{"compound": "GaAl2P2Sb", "space_group": "I-4m2, No. 119", "system": "(001) in-plane biaxial strain of +1%", "method": "DD-r2SCANH", "theoretical VBM–CBM gap [eV]": 1.74}
{"compound": "AlTiZnGa", "space_group": "Pmmm, No. 47", "method": "HSEsol", "theoretical VBM–CBM gap [eV]": 0.00}
{"compound": "NaSbSe2", "space_group": "R-3m", "system": "+1.5% biaxial strain in the (11-20) plane", "method": "DFT (PBEsol)", "volume per atom [Å³/atom]": 25.9}
{"compound": "iridium", "space_group": "R-3m, No. 166", "method": "r2SCAN meta-GGA", "lowest ω_opt(Γ) (< 0 if imaginary) [cm-1]": 100.7}